Li$_2$BiNbO$_6$ [R$\bar{3}$], +1% (0001) biaxial strain | GGA-PBE | strain-induced change in total energy: 1.196 meV/atom | mean in-plane stress σ$_∥$ (positive = tensile): 1.910 GPa
L12 Pt3Ga [Pm-3m], +3% uniaxial strain along [001] | revTPSS (remark: doubtful) | strain-induced change in total energy: 9.279 meV/atom
ordered In$_{0.5}$Ga$_{0.5}$As$_{0.5}$Sb$_{0.5}$ [Pmm2], under uniaxial strain of +2.4% in the [100] direction | LDA | strain-induced change in total energy: 3.694 meV/atom | uniaxial tensile stress (negative in compression): 1.686 GPa
CoNi$_3$Si$_8$ [C2/m], +2% (100) biaxial strain | CHGNet 0.3.0 (machine-learned potential) | strain-induced change in total energy: 2.685 meV/atom | mean in-plane stress σ$_∥$ (positive = tensile): 1.672 GPa
ordered In$_{0.5}$Ga$_{0.5}$P$_{0.5}$As$_{0.5}$ [R3m], under uniaxial strain of -0.75% in the [0001] direction | r²SCAN | strain-induced change in total energy: 0.564 meV/atom | uniaxial tensile stress (negative in compression): -0.948 GPa
alpha-PbO2-type SnO$_2$, biaxially strained by +2% in the (010) plane, cell otherwise fixed | LDA | strain-induced change in total energy: 12.20 meV/atom | mean in-plane stress σ$_∥$ (positive = tensile): 7.864 GPa
BaPd$_2$PSb [P4mm], -1% (001) biaxial strain | MACE-MPA-0 (machine-learned potential) | strain-induced change in total energy: 0.741 meV/atom | mean in-plane stress σ$_∥$ (positive = tensile): -0.513 GPa
Ti$_3$V$_2$N$_5$ [R$\bar{3}$m], ε = +3% along [0001], all other strain components zero | PET-OMAD-S (machine-learned potential) | strain-induced change in total energy: 10.36 meV/atom | uniaxial tensile stress (negative in compression): 12.32 GPa
orthorhombic tridymite (SiO$_2$) [C222$_1$], ε = +1% along [100], all other strain components zero | non-SCC DFTB (tight binding) | strain-induced change in total energy: 0.265 meV/atom | uniaxial tensile stress (negative in compression): 0.608 GPa
W$_5$Mo$_2$ [C2/m], -0.8% (010) biaxial strain | MACE-MPA-0 (machine-learned potential) | strain-induced change in total energy: 3.597 meV/atom | mean in-plane stress σ$_∥$ (positive = tensile): -4.609 GPa
theta-Al2O3 [C2/m], +2% uniaxial strain along [001], other dimensions held | rigid-ion Morse (force field) | strain-induced change in total energy: 4.388 meV/atom | uniaxial tensile stress (negative in compression): 7.872 GPa
Si$_5$CGe$_4$ [Imm2], +1.5% (001) biaxial strain | GGA-PBEsol | strain-induced change in total energy: 4.247 meV/atom | mean in-plane stress σ$_∥$ (positive = tensile): 2.369 GPa